According to PBEsol on HSE06 geometries, a defect pair of F in an interstitial position and F in an interstitial position in α-quartz silicon(IV) oxide in P3$_{2}$21 (charge -1, spin 1/2, about C1 symmetry) (remark: this charge is never the stable one; HSE06, which gave the structure, may spread the hole too far) has a total fluorine spin population of 0.03 electrons, a total oxygen spin population of 0.96 electrons and a total silicon spin population of 0.00 electrons.